Relaxed structures from a DFT study of a free-standing (110) film of 10 cation layers cut from rock salt (Fm-3m) MgO; 2×2 cell, with 2 × (O replaced by NH) on each face per 50 Å² cell

They can include metastable forms, forms that only their symmetry keeps from distorting, and reference structures, such as a clean host or a free molecule. Many lattices were held, and may come from another functional. Learned potentials proposed many of the starting structures, and made any amorphous part.

A film (4 H, 40 Mg, 4 N and 36 O atoms), relaxed in r2SCAN+rVV10:
84
Lattice="5.9211 0 0 0 8.3737 0 0 0 29.2" pbc="T T F"
H 0.827 4.186 6.999
H 2.124 8.372 6.998
N 1.461 4.186 7.802
N 1.49 8.373 7.802
O 4.463 4.186 7.987
O 4.409 8.373 7.986
Mg 1.476 2.092 8.069
Mg 4.437 2.093 8.063
Mg 1.476 6.279 8.07
Mg 4.437 6.279 8.063
Mg 2.958 4.186 9.314
Mg 5.914 8.373 9.315
O 2.959 2.108 9.419
O 5.913 2.077 9.42
Mg 5.904 4.186 9.375
O 2.959 6.264 9.419
O 5.913 6.294 9.42
Mg 2.968 8.373 9.374
Mg 1.475 2.092 10.92
Mg 4.436 2.092 10.924
O 1.476 4.186 10.877
O 4.44 4.186 10.909
Mg 1.475 6.279 10.921
Mg 4.436 6.279 10.924
O 1.476 8.373 10.877
O 4.433 8.373 10.909
O 2.953 2.092 12.379
O 5.918 2.092 12.38
Mg 2.957 4.186 12.361
Mg 5.916 4.186 12.369
O 2.953 6.279 12.379
O 5.918 6.279 12.38
Mg 2.956 8.373 12.369
Mg 5.915 8.373 12.361
Mg 1.474 2.092 13.864
Mg 4.435 2.092 13.866
O 1.475 4.186 13.854
O 4.436 4.186 13.859
Mg 1.475 6.279 13.866
Mg 4.435 6.279 13.865
O 1.474 8.373 13.854
O 4.436 8.373 13.859
O 2.955 2.092 15.339
O 5.916 2.092 15.345
Mg 2.955 4.186 15.332
Mg 5.915 4.186 15.334
O 2.956 6.279 15.339
O 5.917 6.279 15.345
Mg 2.955 8.373 15.333
Mg 5.915 8.373 15.333
Mg 1.477 2.092 16.829
Mg 4.436 2.092 16.838
O 1.474 4.186 16.818
O 4.439 4.186 16.819
Mg 1.478 6.279 16.837
Mg 4.437 6.279 16.829
O 1.474 8.373 16.818
O 4.439 8.373 16.819
O 2.954 2.092 18.29
O 5.918 2.092 18.321
Mg 2.957 4.186 18.274
Mg 5.918 4.186 18.279
O 2.961 6.279 18.29
O 5.918 6.279 18.321
Mg 2.957 8.373 18.274
Mg 5.918 8.373 18.278
O 4.436 0.015 19.779
Mg 1.49 2.092 19.824
O 1.481 4.201 19.779
O 4.436 4.17 19.779
Mg 4.426 6.279 19.824
O 1.481 8.357 19.779
Mg 4.436 2.092 19.884
Mg 1.481 6.279 19.885
Mg 2.958 4.186 21.135
Mg 5.919 4.186 21.13
Mg 2.959 8.373 21.136
Mg 5.919 8.373 21.13
O 2.932 2.092 21.212
O 2.986 6.279 21.212
N 0.013 2.092 21.398
N 5.905 6.279 21.397
H 0.651 2.092 22.198
H 5.272 6.279 22.202
